Simulation summary

r²SCAN+rVV10 run on NaH [Pm-3m] finished: surface energy of the lowest termination of (111) = 0.18 J/m²